Computed values

Within r2SCAN+rVV10, La6IrCl11 (space group C2/m) is found to have a m_e* at 12° from c of 3.1 m0, an electron mass in a direction 12° away from the perpendicular to the b–c plane of 8.8 m0 and an electron effective mass along the b axis of 18 m0.
Within r2SCAN, rhombohedral BaZn3V2O8(OH)2 (space group R-3m, #166) is found to have an in-plane electron effective mass m*_ab of 3.3 m0 and a m_e* along c of 4.4 m0.
Within r2SCAN+rVV10, triclinic C7H11NOS (space group P-1, #2) is found to have an electron effective mass at 16° from the a axis of 1.8 m0, a conduction-band effective mass 18° off the ac-plane normal of 3.9 m0 and an electron m* at 5° relative to the a–b plane normal of 23 m0.
triclinic C12H11ClN4O (space group P-1, #2) was studied in r2SCAN+rVV10, where its m_e* at 2° from c equals 5.1 m0 and its effective mass of electrons at an angle of 22° to the crystallographic b axis equals 29 m0.